- Sc4IrNi2Zn in R-3m, -1.5% uniaxial strain along [1-100]: vdW-DF-C09 density of states within about 0.2 eV of the Fermi level 0.622 states/eV per atom